compound, theory, remark, "atomic exchange rate per path, adatom with surface atom, at 25 °C [s⁻¹]", "atomic exchange rate per path, adatom with surface atom, at 100 °C [s⁻¹]"
a single Ti adatom on Cu(110) under 1.5% of biaxial compression, transition-state theory on PBEsol with r2SCAN+rVV10's prefactor, "not checked against measurements; the prefactor is assumed, and may be tenfold off", 1.5e+10, 4.2e+10